Computed values

* ordered Hf₀.₃₇₅Zr₀.₃₇₅Ti₀.₂₅N [Cm], neutral Vac_N center (next to 2 Hf, 2 Ti and 2 Zr), pure-element reservoirs, 48-atom supercell: DFT-PBEsol formation energy 3.26 eV
* WVS₃Te [P3m1], neutral Va_S center (site 5 of 6), pure-element reservoirs, 36-atom supercell: rVV10 formation energy 1.31 eV
* RbBrCl₂ [R3̄m], neutral Br_Cl center, pure-element reservoirs, 48-atom supercell: DFT (r2SCAN) formation energy 0.22 eV
* Ga₂BP₃ [P3m1], neutral Vac_P center (next to 1 B), pure-element reservoirs, 24-atom supercell: revTPSS (remark: doubtful: it includes the strain energy of another functional's geometry) formation energy 2.65 eV